Calculated properties

BiCrO3 in C2/c | r2SCAN+U | B/G 1.68 | longitudinal sound velocity vL 5.40 km/s | transverse sound velocity 3.11 km/s | average speed of sound 3.45 km/s | Debye temperature θD 450 K | amorphous limit of the lattice thermal conductivity 1.2 W/m-K
GeRu3Sc3Si2 in P-62m | r2SCAN | EFG tensor eigenvalue Vzz for Sc -1.22 ×10²¹ V/m² | EFG asymmetry parameter η at the Sc site 0.77 | magnitude of the Sc quadrupole coupling constant 6.50 MHz | maximum scandium nuclear quadrupole resonance (NQR) frequency 1.30 MHz | EFG tensor eigenvalue Vzz for Ru 9.34 ×10²¹ V/m² | EFG asymmetry parameter η at the Ru site 0.43
intermetallic YZrMo4 in F-43m | r2SCAN | density of states at the Fermi level 0.73 per eV per atom
intermetallic Ba2MgPt3Ga4 in P-4m2 | r2SCAN | hyperbolic window width 0.00 eV | absorptive part ε2 of the interband dielectric function averaged from 800 to 2500 nm 34
rubidium scandium fluoride RbScF4 in Cmcm | r2SCAN | magnitude of the Sc quadrupole coupling constant 13.1 MHz | maximum scandium nuclear quadrupole resonance (NQR) frequency 2.71 MHz
lithium barium protactinium fluoride Li2BaPaF8 in I-4 | r2SCAN | electron density-of-states effective mass 25 mₑ | Nc at 300 K 3.1e+21 cm⁻³ | energy of the next same-spin conduction band above the lowest conduction band 0.15 eV | energy separation to the opposite-spin conduction band minimum 0.66 eV | valence-band density-of-states effective mass 25 mₑ | Nv at 300 K 3.2e+21 cm⁻³
RbSe2SiTeTl in C2/m | r2SCAN+rVV10 | E_hull 43 meV atom⁻¹ | cohesion energy 3.37 eV per atom | density 5.06 g/cm³ | DFT+SOC formation energy -0.696 eV per atom
potassium lithium neptunium oxide K4LiNp3O12 in Im-3m | r2SCAN | B/G 1.81 | longitudinal sound velocity vL 4.91 km/s | transverse sound velocity 2.77 km/s | average speed of sound 3.08 km/s | Debye temperature θD 369 K | amorphous limit of the lattice thermal conductivity 0.94 W/m-K
intermetallic ThMn4Al8 in I4/mmm | r2SCAN | density of states at the Fermi level 0.44 per eV per atom
potassium manganese chloride KMn2Cl6 in C2/m | r2SCAN+U+rVV10 | magnetic polarization J 0.44 T
Ba3Zn2As4 in C2/m | r2SCAN+rVV10 | reflectance at 450 nm 40 % | reflectance at 550 nm 39 % | reflectance at 633 nm 36 % | reflectance at 650 nm 36 %
potassium iron chloride KFeCl4 in Pnna | r2SCAN+U+rVV10 | elastic shear modulus 6.5 GPa | Young's modulus E 16.9 GPa | ν 0.30 | density 2.35 g/cm³ | K 14.0 GPa | elastic anisotropy index Aᵁ 1.3